Simulation summary

According to r²SCAN, Re_i in amorphous ZrB2 (initial guess: largest voids, structure relaxed, mean across sites) (remark: a learned potential made the glass) has a Bader effective charge of Re at its stable site, positive for electron loss of -0.23 e, a V_Bader(Re) at the energy minimum of 17.8 Å³, a magnetic moment of Re at rest of 0 Bohr magnetons and a separation of the rhenium atom from its closest neighbor in the relaxed state of 2.15 Å.